{"compound": "orthorhombic Ca₂GeS₄", "space_group": "Fddd", "system": "(001)-oriented surface, 7.5 Å film", "method": "DFT-PBEsol", "electron affinity (EA) [eV]": 4.0}
{"compound": "monoclinic MnFeCo₅", "space_group": "P2/m", "method": "SOGGA", "remark": "doubtful", "calculated E_gap [eV]": 0.0}